Computed values

We ran optB88-vdW on substitutional zinc on the niobium site in 1T-niobium diselenide (1 of 9 replaced) and found that its N(E) within ~0.4 eV of EF is 0.497 states/eV per atom.
We ran DFT-r2SCAN on monoclinic Li2B2Se3S (No. 5) and found that its calculated electronic band gap is 2.48 eV.